DFT results

When SiH4 on Co/Si-terminated CoSi(100) in the presence of preadsorbed CO (3.4 × 10¹⁴ cm⁻²) (in-plane cell area 1.17 nm²) is calculated with rev-vdW-DF2 (remark: it may split as it lands), the d(Si_ads–Co_surf), shortest is 2.23 angstrom, the d_min(Si_ads-Si_surf) is 2.53 angstrom, the d(H_ads–Co_surf), shortest is 1.52 angstrom, the d(H_ads–Si_surf), shortest is 1.78 angstrom and the longest Si-H bond length in the adsorbate is 1.81 angstrom.